The removal of one surface atom as SO2(g) on single layer of MoS2 in which 5.7 S per nm² have been exchanged for O (1.40 nm² surface cell) was studied in RPBE//r²SCAN+rVV10 (remark: not checked against measurements; an upper bound), where its energy of removal at the most favourable site found, using surface ligands where any are needed equals 7.07 eV.

The removal of one surface atom as AlF3(g) on AlN(10-10), with one F on each top Al and one H on each top N, after replacing 2.2 N per nm² by 3 F each (0.93 nm² surface cell) was studied in HSE06//r²SCAN+rVV10 (remark: not checked against measurements; a rebuilt layer, which a real surface needn't reach; an upper bound), where its energy of removal at the most favourable site found, using surface ligands where any are needed equals 1.81 eV.

The removal of one surface atom as InF3(g) on hydroxylated bixbyite In2O3(111) (3.4 bridging OH/nm²) after adsorption of 3.4 HF/nm² (1.78 nm² surface cell) was studied in r²SCAN+rVV10 (remark: not checked against measurements; a rebuilt layer, which a real surface needn't reach; an upper bound), where its energy of removal at the most favourable site found, using surface ligands where any are needed equals 6.30 eV.

Within RPBE//r²SCAN+rVV10, the removal of one surface atom as AlBr3(g) on clean Al(111) surface after uptake of 14.5 Br atoms/nm² (0.83 nm² surface cell) (remark: not checked against measurements; a rebuilt layer, which a real surface needn't reach; an upper bound) is found to have an energy of removal at the most favourable site found, using surface ligands where any are needed of -1.11 eV.

Within rev-vdW-DF2//r²SCAN+rVV10, the removal of one surface atom as InCl3(g) on initially bare amorphous InGaZnO4, after adsorbing 12.0 HCl per nm² (1.16 nm² cell) (remark: not checked against measurements; a rebuilt layer, which a real surface needn't reach; an upper bound; one patch of a glass that a learned potential made) is found to have an energy of removal at the most favourable site found, using surface ligands where any are needed of 1.89 eV.

Within HSE06//r²SCAN+rVV10, the removal of one surface atom as AlF3(g) on OH-bearing a-Al2O3 + 7.2 HF(ads)/nm² in a rearranged geometry (1.11 nm² surface cell) (remark: not checked against measurements; a rebuilt layer, which a real surface needn't reach; an upper bound; one patch of a glass that a learned potential made) is found to have an energy of removal at the most favourable site found, using surface ligands where any are needed of 2.84 eV.

The removal of one surface atom as SiF4(g) on initially bare Si(100), with buckled dimers (p(2×2)), after adsorbing 3.4 HF per nm² (1.18 nm² cell) was studied in HSE06//r²SCAN+rVV10 (remark: not checked against measurements; an upper bound), where its energy of removal at the most favourable site found, using surface ligands where any are needed equals 4.97 eV.

The removal of one surface atom as Ag(g) on initially bare Ag(100), after adsorbing 6.0 Cl per nm² (1.33 nm² cell) was studied in RPBE//r²SCAN+rVV10 (remark: not checked against measurements; an upper bound), where its energy of removal at the most favourable site found, using surface ligands where any are needed equals 2.18 eV.

The removal of one surface atom as NH3(g) on β-Si3N4(0001) terminated with 6.0 NH2 and 6.0 NH per nm², at an adsorbed HF coverage of 1.3 per nm² (1.50 nm² surface cell) was studied in RPBE//r²SCAN+rVV10 (remark: not checked against measurements; an upper bound), where its energy of removal at the most favourable site found, using surface ligands where any are needed equals 0.14 eV.

The removal of one surface atom as GeBr3(g) on Br adsorbed on clean Ge(100)-p(2×2) with tilted dimers, 9.4 atoms/nm² (1.28 nm² surface cell) was studied in r²SCAN+rVV10 (remark: not checked against measurements; a rebuilt layer, which a real surface needn't reach; an upper bound), where its energy of removal at the most favourable site found, using surface ligands where any are needed equals 1.91 eV.

The removal of one surface atom as GaF3(g) on rearranged form of fluorinated β-Ga2O3(010), with terminal F and bridging F, after adsorbing 5.8 HF per nm² (1.37 nm² cell) was studied in HSE06//r²SCAN+rVV10 (remark: not checked against measurements; a rebuilt layer, which a real surface needn't reach; an upper bound), where its energy of removal at the most favourable site found, using surface ligands where any are needed equals 2.40 eV.

Within RPBE//r²SCAN+rVV10, the removal of one surface atom as RhO2(g) on clean Rh(100) surface after uptake of 7.0 O atoms/nm² (1.15 nm² surface cell) (remark: not checked against measurements; an upper bound) is found to have an energy of removal at the most favourable site found, using surface ligands where any are needed of 4.60 eV.

The removal of one surface atom as GeH2(g) on Si0.5Ge0.5(100)-(2×1), one H per dimer atom, with 2.4 HF nm⁻² adsorbed (1.23 nm² surface cell) was studied in HSE06//r²SCAN+rVV10 (remark: not checked against measurements; a rebuilt layer, which a real surface needn't reach; an upper bound; one random arrangement of the alloy), where its energy of removal at the most favourable site found, using surface ligands where any are needed equals 2.83 eV.

Within rev-vdW-DF2//r²SCAN+rVV10, the removal of one surface atom as CuBr2(g) on clean Cu(110) surface after uptake of 11.2 Br atoms/nm² (0.72 nm² surface cell) (remark: not checked against measurements; a rebuilt layer, which a real surface needn't reach; an upper bound) is found to have an energy of removal at the most favourable site found, using surface ligands where any are needed of 1.47 eV.

Within HSE06//r²SCAN+rVV10, the removal of one surface atom as SiF4(g) on α-quartz SiO2(0001) with 9.7 geminal silanols per nm², after adsorbing 2.8 HF per nm² (1.44 nm² cell) (remark: not checked against measurements; an upper bound) is found to have an energy of removal at the most favourable site found, using surface ligands where any are needed of 13.19 eV.

Within rev-vdW-DF2//r²SCAN+rVV10, the removal of one surface atom as SiO(g) on 4H-SiC(0001), with one H on each top Si atom, after adsorbing 12.2 O per nm² (0.98 nm² surface cell) (remark: not checked against measurements; a rebuilt layer, which a real surface needn't reach; an upper bound; on the hexagonally stacked one of this polytype's two terraces) is found to have an energy of removal at the most favourable site found, using surface ligands where any are needed of 10.80 eV.

The removal of one surface atom as PF3(g) on InP(110) slab, initially bare, with F surface coverage of 8.2 atoms per square nanometre (1.47 nm² surface cell) was studied in rev-vdW-DF2//r²SCAN+rVV10 (remark: not checked against measurements; a rebuilt layer, which a real surface needn't reach; an upper bound), where its energy of removal at the most favourable site found, using surface ligands where any are needed equals 1.02 eV.

Within RPBE//r²SCAN+rVV10, the removal of one surface atom as H2O(g) on aminated monoclinic HfO2(001) (3.8 bridging NH2/nm², 3.8 bridging OH/nm²) after adsorption of 5.7 HCl/nm² (1.05 nm² surface cell) (remark: not checked against measurements; a rebuilt layer, which a real surface needn't reach; an upper bound; the starting surface has a lower form) is found to have an energy of removal at the most favourable site found, using surface ligands where any are needed of 1.07 eV.

Within RPBE//r²SCAN+rVV10, the removal of one surface atom as ZnF2(g) on HF-adsorbed fluorinated wurtzite ZnO(0001) (3.7 HF/nm² on a surface with 5.6 bridging F/nm²) (1.08 nm² surface cell) (remark: not checked against measurements; a rebuilt layer, which a real surface needn't reach; an upper bound; the polar slab has an unscreened field) is found to have an energy of removal at the most favourable site found, using surface ligands where any are needed of 2.36 eV.

The removal of one surface atom as Co(g) on pristine Si–Co–Si-terminated (111) surface of CoSi2 (1.10 nm² surface cell) was studied in RPBE//r²SCAN+rVV10 (remark: not checked against measurements; an upper bound), where its energy of removal at the most favourable site found, using surface ligands where any are needed equals 5.77 eV.

The removal of one surface atom as NO(g) on initially bare TiN(100), after replacing 11.2 N per nm² by O (0.71 nm² cell) was studied in rev-vdW-DF2//r²SCAN+rVV10 (remark: not checked against measurements; an upper bound; the slab may be too thin), where its energy of removal at the most favourable site found, using surface ligands where any are needed equals 9.54 eV.

Within HSE06//r²SCAN+rVV10, the removal of one surface atom as TiF4(g) on rearranged form of fluorinated rutile TiO2(110), with terminal F and bridging F, after adsorbing 3.5 HF per nm² (1.15 nm² cell) (remark: not checked against measurements; a rebuilt layer, which a real surface needn't reach; an upper bound; sensitive to the slab's thickness) is found to have an energy of removal at the most favourable site found, using surface ligands where any are needed of 0.83 eV.

The removal of one surface atom as Mo(g) on initially bare Mo(110), after adsorbing 10.7 H per nm² (0.84 nm² cell) was studied in rev-vdW-DF2//r²SCAN+rVV10 (remark: not checked against measurements; an upper bound), where its energy of removal at the most favourable site found, using surface ligands where any are needed equals 8.23 eV.

Within RPBE//r²SCAN+rVV10, the removal of one surface atom as MgF2(g) on initially bare MgO(100) surface at HF coverage of 17.0 nm⁻² (1.41 nm² surface cell) (remark: not checked against measurements; a rebuilt layer, which a real surface needn't reach; an upper bound) is found to have an energy of removal at the most favourable site found, using surface ligands where any are needed of 2.75 eV.

Within r²SCAN+rVV10, the removal of one surface atom as SiH4(g) on rearranged form of bare C54-TiSi2(001), after adsorbing 23.0 H per nm² (1.57 nm² surface cell) (remark: not checked against measurements; a rebuilt layer, which a real surface needn't reach; an upper bound) is found to have an energy of removal at the most favourable site found, using surface ligands where any are needed of 0.95 eV.

Within r²SCAN+rVV10, the removal of one surface atom as Ir(g) on bare Ir(111) (0.76 nm² cell) (remark: not checked against measurements; an upper bound) is found to have an energy of removal at the most favourable site found, using surface ligands where any are needed of 9.39 eV.

The removal of one surface atom as CH(g) on clean C(100)-(2×1) surface of diamond, with symmetric dimers, after uptake of 15.8 H atoms/nm² (1.01 nm² surface cell) was studied in r²SCAN+rVV10 (remark: not checked against measurements; an upper bound; r2SCAN+rVV10's magnetism here may be an artefact), where its energy of removal at the most favourable site found, using surface ligands where any are needed equals 10.75 eV.

The removal of one surface atom as RuOF4(g) on (0001) surface of ruthenium with a quarter monolayer of oxygen in a (2×2) array of hcp hollows, following uptake of 23.8 fluorine atoms per square nanometer (1.01 nm² surface cell) was studied in RPBE//r²SCAN+rVV10 (remark: not checked against measurements; a rebuilt layer, which a real surface needn't reach; an upper bound), where its energy of removal at the most favourable site found, using surface ligands where any are needed equals 1.76 eV.

The removal of one surface atom as Ru(g) on RuAl(110) slab, initially bare, with O surface coverage of 8.0 atoms per square nanometre (1.00 nm² surface cell) was studied in RPBE//r²SCAN+rVV10 (remark: not checked against measurements; a rebuilt layer, which a real surface needn't reach; an upper bound; r2SCAN+rVV10's magnetism here may be an artefact), where its energy of removal at the most favourable site found, using surface ligands where any are needed equals 6.71 eV.

Within RPBE//r²SCAN+rVV10, the removal of one surface atom as SnF4(g) on SnO2(110) (rutile, fluorinated, 4.7 terminal + 4.7 bridging F per nm²) after 1:2 replacement of O by F at 1.6 O sites per nm² (1.29 nm² surface cell) (remark: not checked against measurements; a rebuilt layer, which a real surface needn't reach; an upper bound; sensitive to the slab's thickness) is found to have an energy of removal at the most favourable site found, using surface ligands where any are needed of 0.87 eV.

Within RPBE//r²SCAN+rVV10, the removal of one surface atom as AuBr2(g) on clean Au(100) surface after uptake of 8.9 Br atoms/nm² (1.34 nm² surface cell) (remark: not checked against measurements; a rebuilt layer, which a real surface needn't reach; an upper bound) is found to have an energy of removal at the most favourable site found, using surface ligands where any are needed of 0.61 eV.